Calculated properties

When InGa2Ge3 (P6/mmm) is calculated with r²SCAN, the calculated band gap is 0.00 eV. When Pb3Se2Cl2 (C2/m) is calculated with G0W0 with spin-orbit coupling, the calculated band gap is 1.64 eV. We ran r²SCAN on Li8V5S14 (P21/m) and found that its calculated band gap is 0.30 eV. When PdCrSe3 (P-1) is calculated with r2SCAN+rVV10, the calculated band gap is 0.00 eV. We ran r2SCAN+rVV10 on ordered Mg0.25Hg0.75O (C2) and found that its calculated band gap is 1.56 eV. We ran r2SCAN+rVV10 on ZnTi2GeS6 (Pnma) and found that its calculated band gap is 0.00 eV. When CsScO2 (I-42d) is calculated with HSE, the calculated band gap is 5.34 eV. We ran r²SCAN on Sr3CaRu2H12 (P-4m2) and found that its calculated band gap is 2.61 eV. We ran HSE on Ge3N4 (I-42m) and found that its calculated band gap is 3.36 eV. We ran r2SCAN+U on Ni3ZrO5 (P-1) and found that its calculated band gap is 3.26 eV. When Y2ZnRuO6 (P21/c) is calculated with r²SCAN, the calculated band gap is 0.87 eV. When GaNbO2 (P21/m) is calculated with r²SCAN, the calculated band gap is 0.00 eV. When BeP2 (Pna21) is calculated with r2SCAN+rVV10, the calculated band gap is 1.46 eV. We ran HSE on Mg2(CH2O2N)(BO3) (Ama2) and found that its calculated band gap is 6.20 eV. We ran HSE on Cr3W2O15 (I-4) and found that its calculated band gap is 3.53 eV. We ran r²SCAN on Sn2RuSe6 (P21/m) and found that its calculated band gap is 0.77 eV. When BaSrHfFePN2H (Pmmn) is calculated with r²SCAN, the calculated band gap is 0.16 eV. We ran HSE on Ca4P2Te (I-42d) and found that its calculated band gap is 2.41 eV. When CsRb2Au3Bi2 (R-3m) is calculated with HSE, the calculated band gap is 1.46 eV. When CuMnTeO5F (Pna21) is calculated with HSE, the calculated band gap is 2.56 eV. We ran r2SCAN+U on CuCr2O4 (I41/amd) and found that its calculated band gap is 0.52 eV. When AcBiOS2 (P4/nmm) is calculated with HSE, the calculated band gap is 1.30 eV. When BaNi3Se4 (P-1) is calculated with r²SCAN, the calculated band gap is 0.17 eV. When Mn3Sc2In6Al13O36 (Cm) is calculated with HSE, the calculated band gap is 2.37 eV.